Computed values

double perovskite barium zinc tungstate was studied in DFT-r2SCAN, where its K/μ equals 2.30, its longitudinal sound velocity vL equals 5.42 km s⁻¹, its speed of sound (transverse waves) equals 2.84 km s⁻¹, its average sound speed v_avg equals 3.18 km s⁻¹, its characteristic Debye temperature Θ equals 398 K and its glass limit of κ_lat equals 1.1 W m⁻¹ K⁻¹.
Rb2Mg(SeO4)2·6H2O in P2_1/c, #14 was studied in DFT-r2SCAN, where its K/μ equals 2.69, its longitudinal sound velocity vL equals 3.73 km s⁻¹, its speed of sound (transverse waves) equals 1.86 km s⁻¹, its average sound speed v_avg equals 2.09 km s⁻¹, its characteristic Debye temperature Θ equals 275 K and its glass limit of κ_lat equals 0.81 W m⁻¹ K⁻¹.
Within DFT-r2SCAN, Sc6MoBi2 in P-62m, #189 (remark: metallic, and in good metals electrons carry most of the heat) is found to have a K/μ of 1.60, a longitudinal sound velocity vL of 4.59 km s⁻¹, a speed of sound (transverse waves) of 2.68 km s⁻¹, an average sound speed v_avg of 2.97 km s⁻¹, a characteristic Debye temperature Θ of 308 K and a glass limit of κ_lat of 0.67 W m⁻¹ K⁻¹.
Within DFT-r2SCAN, Mg4Au2In in R-3m, #166 (remark: metallic, and in good metals electrons carry most of the heat) is found to have a K/μ of 2.96, a longitudinal sound velocity vL of 3.60 km s⁻¹, a speed of sound (transverse waves) of 1.74 km s⁻¹, an average sound speed v_avg of 1.95 km s⁻¹, a characteristic Debye temperature Θ of 213 K and a glass limit of κ_lat of 0.53 W m⁻¹ K⁻¹.
CaAu4Bi4 in I4/m, #87 was studied in r2SCAN+rVV10 (remark: metallic, and in good metals electrons carry most of the heat), where its K/μ equals 5.85, its longitudinal sound velocity vL equals 2.40 km s⁻¹, its speed of sound (transverse waves) equals 0.90 km s⁻¹, its average sound speed v_avg equals 1.02 km s⁻¹, its characteristic Debye temperature Θ equals 102 K and its glass limit of κ_lat equals 0.26 W m⁻¹ K⁻¹.
Within DFT-r2SCAN, CuPdSbSe3 in P212121 is found to have a K/μ of 2.22, a longitudinal sound velocity vL of 3.19 km s⁻¹, a speed of sound (transverse waves) of 1.70 km s⁻¹, an average sound speed v_avg of 1.90 km s⁻¹, a characteristic Debye temperature Θ of 199 K and a glass limit of κ_lat of 0.45 W m⁻¹ K⁻¹.
CoPt6Cu in P4/mmm was studied in DFT-r2SCAN (remark: metallic, and in good metals electrons carry most of the heat), where its K/μ equals 2.80, its longitudinal sound velocity vL equals 4.41 km s⁻¹, its speed of sound (transverse waves) equals 2.17 km s⁻¹, its average sound speed v_avg equals 2.43 km s⁻¹, its characteristic Debye temperature Θ equals 298 K and its glass limit of κ_lat equals 0.82 W m⁻¹ K⁻¹.
Zr4AuZn3 in Pmm2, #25 was studied in DFT-r2SCAN (remark: metallic, and in good metals electrons carry most of the heat), where its K/μ equals 2.61, its longitudinal sound velocity vL equals 4.66 km s⁻¹, its speed of sound (transverse waves) equals 2.35 km s⁻¹, its average sound speed v_avg equals 2.63 km s⁻¹, its characteristic Debye temperature Θ equals 293 K and its glass limit of κ_lat equals 0.73 W m⁻¹ K⁻¹.
Within DFT-r2SCAN, Ag6ZnSb in P4/mmm, #123 (remark: metallic, and in good metals electrons carry most of the heat) is found to have a K/μ of 5.24, a longitudinal sound velocity vL of 3.48 km s⁻¹, a speed of sound (transverse waves) of 1.36 km s⁻¹, an average sound speed v_avg of 1.54 km s⁻¹, a characteristic Debye temperature Θ of 175 K and a glass limit of κ_lat of 0.50 W m⁻¹ K⁻¹.
C6H6BrClKNO3S in P2_1/c, #14 was studied in r2SCAN+rVV10, where its K/μ equals 2.43, its longitudinal sound velocity vL equals 3.40 km s⁻¹, its speed of sound (transverse waves) equals 1.75 km s⁻¹, its average sound speed v_avg equals 1.96 km s⁻¹, its characteristic Debye temperature Θ equals 251 K and its glass limit of κ_lat equals 0.71 W m⁻¹ K⁻¹.
Within DFT-r2SCAN, La5Ga2Bi in I4/mcm (remark: metallic, and in good metals electrons carry most of the heat) is found to have a K/μ of 1.88, a longitudinal sound velocity vL of 3.23 km s⁻¹, a speed of sound (transverse waves) of 1.80 km s⁻¹, an average sound speed v_avg of 2.01 km s⁻¹, a characteristic Debye temperature Θ of 189 K and a glass limit of κ_lat of 0.38 W m⁻¹ K⁻¹.
Ta6AlSb in Pm-3, #200 was studied in DFT-r2SCAN (remark: metallic, and in good metals electrons carry most of the heat), where its K/μ equals 3.70, its longitudinal sound velocity vL equals 4.28 km s⁻¹, its speed of sound (transverse waves) equals 1.91 km s⁻¹, its average sound speed v_avg equals 2.15 km s⁻¹, its characteristic Debye temperature Θ equals 245 K and its glass limit of κ_lat equals 0.66 W m⁻¹ K⁻¹.
Within r2SCAN+rVV10, Pd4InSb12 in Im-3 (remark: metallic, and in good metals electrons carry most of the heat) is found to have a K/μ of 3.05, a longitudinal sound velocity vL of 3.88 km s⁻¹, a speed of sound (transverse waves) of 1.85 km s⁻¹, an average sound speed v_avg of 2.08 km s⁻¹, a characteristic Debye temperature Θ of 211 K and a glass limit of κ_lat of 0.49 W m⁻¹ K⁻¹.
Within DFT-r2SCAN, Pd3Cu4Au2 in C2/m, #12 (remark: metallic, and in good metals electrons carry most of the heat) is found to have a K/μ of 3.39, a longitudinal sound velocity vL of 4.30 km s⁻¹, a speed of sound (transverse waves) of 1.98 km s⁻¹, an average sound speed v_avg of 2.23 km s⁻¹, a characteristic Debye temperature Θ of 275 K and a glass limit of κ_lat of 0.79 W m⁻¹ K⁻¹.
TaO2F (tantalum dioxide fluoride) in Imma, #74 was studied in DFT-r2SCAN, where its K/μ equals 2.12, its longitudinal sound velocity vL equals 6.93 km s⁻¹, its speed of sound (transverse waves) equals 3.73 km s⁻¹, its average sound speed v_avg equals 4.16 km s⁻¹, its characteristic Debye temperature Θ equals 501 K and its glass limit of κ_lat equals 1.3 W m⁻¹ K⁻¹.
Within DFT-r2SCAN, CuAlTeSe in Cc, #9 is found to have a K/μ of 2.15, a longitudinal sound velocity vL of 4.49 km s⁻¹, a speed of sound (transverse waves) of 2.41 km s⁻¹, an average sound speed v_avg of 2.69 km s⁻¹, a characteristic Debye temperature Θ of 276 K and a glass limit of κ_lat of 0.62 W m⁻¹ K⁻¹.
Within DFT-r2SCAN, Pd2ZrSi in Cmcm, #63 (remark: metallic, and in good metals electrons carry most of the heat) is found to have a K/μ of 2.50, a longitudinal sound velocity vL of 5.65 km s⁻¹, a speed of sound (transverse waves) of 2.89 km s⁻¹, an average sound speed v_avg of 3.23 km s⁻¹, a characteristic Debye temperature Θ of 382 K and a glass limit of κ_lat of 1.0 W m⁻¹ K⁻¹.
Within DFT-r2SCAN, LaY5S6 in C2/m, #12 (remark: metallic, and in good metals electrons carry most of the heat) is found to have a K/μ of 2.12, a longitudinal sound velocity vL of 5.66 km s⁻¹, a speed of sound (transverse waves) of 3.04 km s⁻¹, an average sound speed v_avg of 3.40 km s⁻¹, a characteristic Debye temperature Θ of 362 K and a glass limit of κ_lat of 0.84 W m⁻¹ K⁻¹.
Mg2Pt9In in P4/mmm was studied in DFT-r2SCAN (remark: metallic, and in good metals electrons carry most of the heat), where its K/μ equals 2.65, its longitudinal sound velocity vL equals 4.30 km s⁻¹, its speed of sound (transverse waves) equals 2.15 km s⁻¹, its average sound speed v_avg equals 2.42 km s⁻¹, its characteristic Debye temperature Θ equals 289 K and its glass limit of κ_lat equals 0.77 W m⁻¹ K⁻¹.
Within DFT-r2SCAN, GdAl22O34 in P-1, #2 is found to have a K/μ of 2.25, a longitudinal sound velocity vL of 8.67 km s⁻¹, a speed of sound (transverse waves) of 4.58 km s⁻¹, an average sound speed v_avg of 5.12 km s⁻¹, a characteristic Debye temperature Θ of 692 K and a glass limit of κ_lat of 2.0 W m⁻¹ K⁻¹.
MgGa4 in Imma, #74 was studied in DFT-r2SCAN (remark: metallic, and in good metals electrons carry most of the heat), where its K/μ equals 4.71, its longitudinal sound velocity vL equals 3.64 km s⁻¹, its speed of sound (transverse waves) equals 1.48 km s⁻¹, its average sound speed v_avg equals 1.68 km s⁻¹, its characteristic Debye temperature Θ equals 190 K and its glass limit of κ_lat equals 0.53 W m⁻¹ K⁻¹.
Within DFT-r2SCAN, Mg14InBi in P-6m2, #187 (remark: metallic, and in good metals electrons carry most of the heat) is found to have a K/μ of 2.36, a longitudinal sound velocity vL of 4.66 km s⁻¹, a speed of sound (transverse waves) of 2.43 km s⁻¹, an average sound speed v_avg of 2.72 km s⁻¹, a characteristic Debye temperature Θ of 285 K and a glass limit of κ_lat of 0.66 W m⁻¹ K⁻¹.
Within DFT-r2SCAN, Ca5Ga2Al3Sn in P-6m2, #187 (remark: metallic, and in good metals electrons carry most of the heat) is found to have a K/μ of 1.57, a longitudinal sound velocity vL of 5.14 km s⁻¹, a speed of sound (transverse waves) of 3.02 km s⁻¹, an average sound speed v_avg of 3.34 km s⁻¹, a characteristic Debye temperature Θ of 343 K and a glass limit of κ_lat of 0.74 W m⁻¹ K⁻¹.
RhCuZn2 in P4/mmm was studied in DFT-r2SCAN (remark: metallic, and in good metals electrons carry most of the heat), where its K/μ equals 2.34, its longitudinal sound velocity vL equals 5.23 km s⁻¹, its speed of sound (transverse waves) equals 2.73 km s⁻¹, its average sound speed v_avg equals 3.06 km s⁻¹, its characteristic Debye temperature Θ equals 388 K and its glass limit of κ_lat equals 1.1 W m⁻¹ K⁻¹.
Within DFT-r2SCAN, Mg3CrRh4 in P4/mmm, #123 (remark: metallic, and in good metals electrons carry most of the heat) is found to have a K/μ of 1.96, a longitudinal sound velocity vL of 5.55 km s⁻¹, a speed of sound (transverse waves) of 3.06 km s⁻¹, an average sound speed v_avg of 3.41 km s⁻¹, a characteristic Debye temperature Θ of 417 K and a glass limit of κ_lat of 1.1 W m⁻¹ K⁻¹.
Rh3Sn2Ge in Cmcm, #63 was studied in DFT-r2SCAN (remark: metallic, and in good metals electrons carry most of the heat), where its K/μ equals 3.11, its longitudinal sound velocity vL equals 4.83 km s⁻¹, its speed of sound (transverse waves) equals 2.29 km s⁻¹, its average sound speed v_avg equals 2.58 km s⁻¹, its characteristic Debye temperature Θ equals 295 K and its glass limit of κ_lat equals 0.77 W m⁻¹ K⁻¹.
Within DFT-r2SCAN, Mg4NiSn in Immm, #71 (remark: metallic, and in good metals electrons carry most of the heat) is found to have a K/μ of 3.01, a longitudinal sound velocity vL of 4.39 km s⁻¹, a speed of sound (transverse waves) of 2.11 km s⁻¹, an average sound speed v_avg of 2.37 km s⁻¹, a characteristic Debye temperature Θ of 258 K and a glass limit of κ_lat of 0.64 W m⁻¹ K⁻¹.
Within r2SCAN+U, YMoO4 in C2/c, #15 is found to have a K/μ of 2.16, a longitudinal sound velocity vL of 6.82 km s⁻¹, a speed of sound (transverse waves) of 3.65 km s⁻¹, an average sound speed v_avg of 4.08 km s⁻¹, a characteristic Debye temperature Θ of 527 K and a glass limit of κ_lat of 1.5 W m⁻¹ K⁻¹.
SrIrGe2 in Cmcm was studied in DFT-r2SCAN (remark: metallic, and in good metals electrons carry most of the heat), where its K/μ equals 2.82, its longitudinal sound velocity vL equals 4.04 km s⁻¹, its speed of sound (transverse waves) equals 1.98 km s⁻¹, its average sound speed v_avg equals 2.23 km s⁻¹, its characteristic Debye temperature Θ equals 239 K and its glass limit of κ_lat equals 0.58 W m⁻¹ K⁻¹.
Pt5SnSb in P4/mmm, #123 was studied in DFT-r2SCAN (remark: metallic, and in good metals electrons carry most of the heat), where its K/μ equals 4.38, its longitudinal sound velocity vL equals 3.94 km s⁻¹, its speed of sound (transverse waves) equals 1.65 km s⁻¹, its average sound speed v_avg equals 1.86 km s⁻¹, its characteristic Debye temperature Θ equals 213 K and its glass limit of κ_lat equals 0.60 W m⁻¹ K⁻¹.
Within DFT-r2SCAN, Ta2Zn3Al3 in Pmmm, #47 (remark: metallic, and in good metals electrons carry most of the heat) is found to have a K/μ of 1.57, a longitudinal sound velocity vL of 5.48 km s⁻¹, a speed of sound (transverse waves) of 3.22 km s⁻¹, an average sound speed v_avg of 3.57 km s⁻¹, a characteristic Debye temperature Θ of 430 K and a glass limit of κ_lat of 1.1 W m⁻¹ K⁻¹.
Rb4SnO4 in P-1, #2 was studied in DFT-r2SCAN, where its K/μ equals 2.68, its longitudinal sound velocity vL equals 3.44 km s⁻¹, its speed of sound (transverse waves) equals 1.72 km s⁻¹, its average sound speed v_avg equals 1.93 km s⁻¹, its characteristic Debye temperature Θ equals 203 K and its glass limit of κ_lat equals 0.48 W m⁻¹ K⁻¹.